cubic tantalum carbide, v<sub>Ta</sub>-mediated Cu<sub>Ta</sub> diffusion, path: the lowest for long-range travel / GGA-PBEsol (remark: a rival form or path lies close; not checked against measurements) / migration barrier at a hydrostatic volume change of -1.5%: 4.449 eV / migration barrier at a hydrostatic volume change of +1.5%: 4.000 eV / migration barrier at -2% biaxial strain in the (001) plane in the most favourable orientation: 4.639 eV / migration barrier at -1% strain under uniaxial stress along [100] in the most favourable orientation: 4.330 eV / migration barrier at +1% strain under uniaxial stress along [100] in the most favourable orientation: 4.130 eV